Crystal  Case  Functional  Remark  Result
•N=Si2 center near the Si3N4 interface with polar Al0.25Ga0.75N surfaces  3.3 Å into the amorphous Si3N4 from interface 2, the N face, (000-1), of Al0.25Ga0.75N against Si3N4, total charge 0, reaction: N• + H2 → N-H + H  DFT-r2SCAN  one path at one site in one model; the released atom ends up bonded, not free; more than one step, with one saddle converged; not checked against measurements  energy at the top of the minimum-energy path relative to the unreacted neutral dangling bond and isolated H2 0.97 eV
Si dangling bond back-bonded to three Si atoms near the SiO2/Si(001) interface (model 3)  0.8 Å into the Si from interface 2, total charge 0, reaction: Si• + H2 → Si-H + H  RPBE  one path at one site in one model; a doubtful saddle; no saddle lies above both ends; the same calculation in HSE06 missed its lab check  energy at the top of the minimum-energy path relative to the unreacted neutral dangling bond and isolated H2 1.77 eV
an N dangling bond (backed by three Ga) near the interface of Si3N4 on the polar faces of GaN  0.9 Å into the GaN from interface 2, the N face, (000-1), of GaN against Si3N4, total charge 0, reaction: N• + H2 → N-H + H  HISS  one path at one site in one model; the released atom ends up bonded, not free; not checked against measurements  energy at the top of the minimum-energy path relative to the unreacted neutral dangling bond and isolated H2 0.84 eV; final-state energy relative to the isolated neutral dangling bond and gas-phase H2 -0.36 eV; energy of the separated products relative to the separated reactants -0.30 eV
threefold-coordinated N with a dangling bond (bonded to three Ga) near the Al2O3/GaN(0001) interface  1.1 Å into the GaN from interface 2, the N face, (000-1), of GaN against Al2O3, total charge 0, reaction: among the atoms of N• + H2, a step that breaks N-H and forms N-H  DFT-HSE06  one path at one site in one model; a more direct path may be much lower; the dangling bond's spin starts on another atom; not checked against measurements  energy at the top of the minimum-energy path relative to the unreacted neutral dangling bond and isolated H2 0.87 eV
•Ge≡Ge3 defect near the GeO2/Ge(001) interface  1.5 Å into the Ge from interface 2, total charge 0, reaction: Ge• + H2 → Ge-H + H  HISS  one path at one site in one model; the released atom ends up bonded, not free; not checked against measurements  energy at the top of the minimum-energy path relative to the unreacted neutral dangling bond and isolated H2 1.20 eV; final-state energy relative to the isolated neutral dangling bond and gas-phase H2 1.00 eV; energy of the separated products relative to the separated reactants 1.34 eV
unsaturated bond on a Si atom bonded to three C atoms, close to the interface of SiO2 on the polar faces of 4H-SiC, model 3  0.6 Å into the 4H-SiC from interface 1, the Si face, (0001), of 4H-SiC against SiO2, total charge 0, reaction: Si• + H2 → Si-H + H  LC-ωPBE  one path at one site in one model; the released atom ends up bonded, not free; the same calculation in HSE06 missed its lab check  energy at the top of the minimum-energy path relative to the unreacted neutral dangling bond and isolated H2 0.91 eV; final-state energy relative to the isolated neutral dangling bond and gas-phase H2 -1.83 eV; energy of the separated products relative to the separated reactants 0.56 eV
•Ge≡Ge3 defect near the HfO2/Ge(001) interface  0.7 Å into the Ge from interface 2, the lower (001) face of Ge against HfO2, total charge 0, reaction: Ge• + H2 → Ge-H + H  LC-ωPBE  one path at one site in one model; the released atom ends up bonded, not free; an end point may not be fully relaxed; may include a change elsewhere in the stack; more than one step, with one saddle converged; not checked against measurements  energy at the top of the minimum-energy path relative to the unreacted neutral dangling bond and isolated H2 1.13 eV
an N dangling bond (backed by two Si) near the interface of Si3N4 on Si(001)  0.4 Å into the Si from interface 1, total charge 0, reaction: N• + H2 → N-H + H  HISS  one path at one site in one model; the released atom ends up bonded, not free; not checked against measurements  energy at the top of the minimum-energy path relative to the unreacted neutral dangling bond and isolated H2 1.10 eV; energy of the separated products relative to the separated reactants 0.22 eV
germanium dangling bond with two Si back-bonds and one Ge back-bond near the SiO2/Si0.75Ge0.25(001) interface, Si0.75Ge0.25 relaxed  1.4 Å into the Si0.75Ge0.25 from interface 1, total charge 0, reaction: Ge• + H2 → Ge-H + H  DFT-r2SCAN  one path at one site in one model; the released atom ends up bonded, not free; the same calculation in HSE06 missed its lab check  energy at the top of the minimum-energy path relative to the unreacted neutral dangling bond and isolated H2 1.54 eV; final-state energy relative to the isolated neutral dangling bond and gas-phase H2 0.65 eV; energy of the separated products relative to the separated reactants 1.59 eV
a Ga dangling bond (backed by three N) near the interface of SiO2 on GaN(1-100)  0.7 Å into the GaN from interface 2, total charge 0, reaction: Ga• + H2 → Ga-H + H  HISS  one path at one site in one model; a doubtful saddle; no saddle lies above both ends; not checked against measurements  energy at the top of the minimum-energy path relative to the unreacted neutral dangling bond and isolated H2 1.18 eV
SiO2 on Si0.5Ge0.5(001) coherently strained to Si  Si dangling bond (backed by two Si and one Ge, a centre of the Pb family) near the interface, 0.9 Å into the Si0.5Ge0.5 from interface 1, total charge 0, reaction: Si• + H2 → Si-H + H  HISS  one path at one site in one model; the released atom ends up bonded, not free; the same calculation in HSE06 missed its lab check  energy at the top of the minimum-energy path relative to the unreacted neutral dangling bond and isolated H2 1.16 eV; energy of the separated products relative to the separated reactants 1.03 eV
Si dangling bond (back-bonded to two Ge and one Si) near the HfO2/SiO2/Si0.75Ge0.25(001) interface with Si0.75Ge0.25 strained to Si  0.6 Å into the Si0.75Ge0.25 from interface 4, the lower (001) face of Si0.75Ge0.25 against SiO2, total charge 0, reaction: Si• + H2 → Si-H + H  LC-ωPBE  one path at one site in one model; the released atom ends up bonded, not free; an end point may not be fully relaxed; more than one step, with one saddle converged; the same calculation in HSE06 missed its lab check  energy at the top of the minimum-energy path relative to the unreacted neutral dangling bond and isolated H2 1.33 eV